rock-salt CaTe [Fm-3m], (110) surface, 11.1 Å film | LAK | computed lowest direct bandgap: 1.699 eV
ScInO3 [R-3], (0001) surface, 19.1 Å film | SCAN | computed lowest direct bandgap: 3.435 eV
CsCl-type AuCs [Pm-3m] | HSE06@PBE | computed lowest direct bandgap: 1.974 eV
K4ZnP2 [R-3m], (11-20) surface, 8.4 Å film | HSE06@PBE | computed lowest direct bandgap: 0.931 eV
BiCuSeO [P4/nmm], (100) surface, 7.9 Å film | revPBE | computed lowest direct bandgap: 0.538 eV
monoclinic indium gallium phosphide InGa<sub>3</sub>P<sub>4</sub>(010) surface [Cm], t<sub>film</sub> = 7.8 Å | PBE0@PBE | computed lowest direct bandgap: 3.078 eV
ferroelectric LiO<sub>3</sub>Ta(11-20) surface, t<sub>film</sub> = 10.4 Å | hybrid DFT (HSE06) | computed lowest direct bandgap: 5.032 eV; vs observed: bulk LiO3Ta (R3c): smallest direct gap = 4.9 eV (298 K)
monoclinic indium scandium nitride InScN<sub>2</sub>(010) surface [Cm], t<sub>film</sub> = 8.9 Å | rev-vdW-DF2 | computed lowest direct bandgap: 1.221 eV
hexagonal indium aluminum sulfide InAlS<sub>3</sub>(10-10) surface [P6<sub>3</sub>/mmc], t<sub>film</sub> = 10.2 Å | HSE06@PBE | computed lowest direct bandgap: 2.010 eV
InGaS2 [P-3m1], sheet, 3 layers | PBE+D3(BJ) | computed lowest direct bandgap: 1.389 eV
rhombohedral magnesium zinc telluride MgZnTe<sub>2</sub>(11-20) surface [R3m], t<sub>film</sub> = 11.0 Å | HSE06@PBE | computed lowest direct bandgap: 2.744 eV
tetragonal potassium mercury oxide K<sub>2</sub>HgO<sub>2</sub> [I4/mmm] | HSE06@PBE | computed lowest direct bandgap: 3.792 eV